Calculated properties

Q: What does HSE06 on r2SCAN geometries give for Ti-doped InGaZnO<sub>4</sub> (R3m, 25% of In sites substituted, 3.1×10²¹ cm⁻³) (crystal with Ga and Zn in separate layers, periodic array of neutral dopants, at the undoped r2SCAN lattice, no spin-orbit coupling) (remark: not checked against measurements)?
A: The percentage contribution of titanium to the conduction band minimum (CBM) is 4.6 % and the minority-minus-majority spin splitting of the conduction band minimum (CBM) is -0.025 eV.